Computed values

Crystal	Symmetry	Case	Functional	Remark	Result
titanium(III) nitride	Fm-3m, cubic	random distribution of B on the N sublattice, concentration 24% on the nitrogen sublattice, 12.0 per 100 sites overall, frozen ions, orientationally averaged	r²SCAN + Kubo-Greenwood on PBEsol geometries	-	ρ0 26.9 uOhm cm; ρ_res/c (c = defect concentration) 2.2 μΩ cm per % of sites
Ir36Ta24N40 as a non-crystalline solid	-	prepared by melt quenching, static atoms	r²SCAN + Kubo-Greenwood on PBEsol geometries	this method missed its lab check on glasses; the true value may be far higher, owing to localization; some light atoms bonded to each other; its elements have begun to separate, so it may depend on the cell's size; not fully relaxed; a learned potential made the glass	zero-temperature resistivity 383 uOhm cm
zirconium(III) nitride	Fm-3m, cubic	random distribution of F on the N sublattice, concentration 6% on the nitrogen sublattice, 2.9 per 100 sites overall, frozen ions, orientationally averaged	LDA + Kubo-Greenwood on PBEsol geometries	-	ρ0 25.1 uOhm cm; ρ_res/c (c = defect concentration) 8.7 μΩ cm per % of sites
elemental ruthenium	P6_3/mmc, hexagonal	random distribution of S on the Ru sublattice, concentration of 12.0 per 100 host sites, no thermal vibrations, isotropic average	PBEsol + Kubo-Greenwood	many defects may have changed form on relaxing	ρ0 73.5 uOhm cm; ρ_res/c (c = defect concentration) 6.1 μΩ cm per % of sites
copper	Fm-3m, cubic	random distribution of Ag on the Cu sublattice, concentration of 12.0 per 100 host sites, no thermal vibrations, isotropic average	r²SCAN + Kubo-Greenwood on PBEsol geometries	-	ρ0 0.90 uOhm cm; ρ_res/c (c = defect concentration) 0.075 μΩ cm per % of sites
Ru50Ti50 as a non-crystalline solid	-	prepared by melt quenching, static atoms	LDA + Kubo-Greenwood on PBEsol geometries	the same calculation in r2SCAN missed its lab check on glasses; a learned potential made the glass	zero-temperature resistivity 155 uOhm cm
Ti45Si30O25 as a non-crystalline solid	-	prepared by melt quenching, static atoms	r²SCAN + Kubo-Greenwood on PBEsol geometries	this method missed its lab check on glasses; a learned potential made the glass	zero-temperature resistivity 246 uOhm cm
YAl	Cmcm	antisite disorder, long-range order parameter 0.75, where 1 is ordered and 0 random, atoms at rest, averaged over directions	r²SCAN + Kubo-Greenwood on PBEsol geometries	not checked against measurements; even the perfect host changes shape in PBEsol, so it may not keep this structure; the lattice partly rebuilt itself on relaxing; a cell changed shape, which a film might not allow	ρ0 192 uOhm cm